Calculations on Ge3S5 in P21 with r2SCAN+rVV10 yield a magnetic moment per atom of 0.0 μB per atom.

Calculations on BaIn2O4 in P21/m with r2SCAN meta-GGA yield a magnetic moment per atom of 0.0 μB per atom.

Calculations on GaSi in R-3m with r2SCAN meta-GGA yield a magnetic moment per atom of 0.0 μB per atom.

Calculations on Mn2CoSi3 in Pnma with r2SCAN meta-GGA yield a magnetic moment per atom of 0.0 μB per atom.